HfN-gated stack (high-k: 2.6 nm HfO₂, IL: 0.5 nm SiO₂) with the O plane co-doped with 2 C and 1 N and with 2 of the sites in the second plane left vacant by VASP (PBE) -> threshold voltage -0.0987 V, log₁₀(J_gate) -4.40 A/cm², gate effective work function 4.11 eV
HKMG stack (MoC gate, 2.8 nm HfO₂, 0.7 nm SiO₂ interlayer) with 1 Al at the cap plane, 3 atom(s) missing from the O plane, 4 missing from the contact plane and 1 N present in the second plane by our DFT code (PBE) -> threshold voltage 0.632 V, log₁₀(J_gate) -10.8 A/cm², areal carrier density in the channel 0.778 10¹²/cm², gate effective work function 4.85 eV, work of separation (WoS) 7.55 J m⁻²
TiN/1.8 nm HfO₂/0.9 nm SiO₂ (cap plane: 1 Al + 2 Zr, O-plane vacancies: 3, contact-plane vacancies: 4) by our DFT code (LDA) -> threshold voltage 0.381 V, log₁₀(J_gate) -5.51 A/cm², areal carrier density in the channel 3.94 10¹²/cm², gate effective work function 4.60 eV, work of separation (WoS) 10.1 J m⁻²
ZrN/1.8 nm HfO₂/0.7 nm SiO₂ (cap plane: 1 Al + 1 Sc, O-plane vacancies: 3, contact-plane vacancies: 4) by our DFT code (LDA) -> threshold voltage 0.633 V, log₁₀(J_gate) -5.87 A/cm², gate effective work function 4.84 eV, work of separation (WoS) 8.22 J m⁻²